{"formula": "KGaC", "sg": "P63/mmc", "xc": "HSEsol", "calculated band gap [eV]": 0.73}
{"formula": "Cu3Au-type Ir3V", "xc": "DFT-PBEsol", "density of states within about 0.4 eV of the Fermi level [states/eV per atom]": 0.675}
{"formula": "VCr2", "sg": "I4/mmm", "xc": "DFT-r2SCAN", "lattice constant a [Å]": 2.867, "lattice constant c [Å]": 8.658, "density [g/cm³]": 7.230, "mean distance to the nearest neighbour [Å]": 2.468}
{"formula": "trigonal Ga2Mg2Se3Te2", "sg": "P-3m1", "xc": "DFT (LDA)", "formation energy [eV per atom]": -0.78}
{"formula": "monoclinic Al2Ga3As3P2", "sg": "Cm", "xc": "MACE-MPA-0 (machine-learned potential)", "volume [Å³ per atom]": 22.4}
{"formula": "orthorhombic GaPt2CaSr", "sg": "Imm2", "xc": "DFT-HSE06", "formation energy [eV per atom]": -0.96}
{"formula": "orthorhombic Al6Cu2YLa", "sg": "Amm2", "xc": "MACE-MPA-0 (machine-learned potential)", "formation energy [eV per atom]": -0.47}
{"formula": "tetragonal OsLaSi3", "sg": "I4mm", "case": "-2% biaxial strain in the (001) plane", "xc": "SCAN", "volume [Å³ per atom]": 17.6}
{"formula": "orthorhombic In6NPSb4", "sg": "Pmm2", "xc": "DFT-HSE06", "volume [Å³ per atom]": 29.3}
{"formula": "LT-PtTiGe", "xc": "N12-SX", "calculated smallest direct gap [eV]": 2.636}
{"formula": "hexagonal CaBaAs2", "sg": "P-6m2", "case": "+2% uniaxial strain along [1-100], other dimensions held", "xc": "SG4", "energy relative to the unstrained cell [meV/atom]": 2.647, "uniaxial stress, positive in tension [GPa]": 1.446}
{"formula": "rhombohedral Ga2SeS", "sg": "R3m", "case": "+1% uniaxial strain along [1-100], other dimensions held", "xc": "HSE06+D3(BJ)", "lowest optical phonon at the zone centre (negative if imaginary) [cm⁻¹]": 24.29}
{"formula": "NiAs-type ScTe", "sg": "P63/mmc", "case": "-2% biaxial strain in the (11-20) plane", "xc": "DFT-PBEsol", "volume [Å³ per atom]": 24.1}
{"formula": "MgCu4P2", "sg": "P42/mnm", "case": "-2.4% biaxial strain in the (001) plane", "xc": "HSE03", "density of states within about 0.4 eV of the Fermi level [states/eV per atom]": 0.091, "energy relative to the unstrained cell [meV/atom]": 8.622, "mean in-plane stress, positive in tension [GPa]": -4.372}
{"formula": "rhombohedral Pd6CdMg3Si2", "sg": "R3m", "xc": "DFT-PBEsol", "volume [Å³ per atom]": 15.8}
{"formula": "HgGeS", "sg": "P3m1", "case": "+2.4% biaxial strain in the (0001) plane", "xc": "LDA (VWN)", "calculated band gap [eV]": 0.23}